Calculated properties

Formula, Symmetry, Theory, Magnetic moment per atom [μ_B/atom]
LuTiO3, R32, r2SCAN, 0.00
copper tin telluride (Cu₅Sn₂Te₇), "C2, No. 5", PBE, 0.00
NpB₆ (neptunium hexaboride), "Pm3̄m, No. 221", r2SCAN, 0.00
manganese thallium arsenide (MnTlAs), "P4/nmm, No. 129", r2SCAN+rVV10, 0.00